DFT results

1. Pt2InSn [P-6m2]: r²SCAN mean Bader basin volume V_Bader of Pt 22.7 Å3, mean Bader basin volume V_Bader of In 17.3 Å3, mean Bader basin volume V_Bader of Sn 18.5 Å3
2. SbOSe [#5]: r²SCAN+rVV10 mean Bader basin volume V_Bader of Sb 20.8 Å3, mean Bader basin volume V_Bader of O 13.9 Å3, mean Bader basin volume V_Bader of Se 28.9 Å3
3. CsCl-type TiCo: r²SCAN mean Bader basin volume V_Bader of Ti 9.9 Å3, mean Bader basin volume V_Bader of Co 16.8 Å3
4. Sc₂InS [#160]: r²SCAN mean Bader basin volume V_Bader of Sc 12.6 Å3, mean Bader basin volume V_Bader of In 34.7 Å3, mean Bader basin volume V_Bader of S 24.0 Å3